DFT results

crystal	space group	system	theory	remark	result
monoclinic Ti₃Mo₃Al₁₁Ga intermetallic	Cm, monoclinic	dopants far apart	DFT-r2SCAN	doubtful: the cells may differ in a second way, such as a distortion that only some of them made, so their differences needn't come from the stated change	density of states within about 0.4 eV of the Fermi energy 0.565 states/eV per atom
Ru (ruthenium)	-	(111) surface slab, around 13 angstroms thick, outermost ruthenium swapped out for nickel	DFT (LDA)	-	density of states within about 0.2 eV of the Fermi energy 1.471 states/eV per atom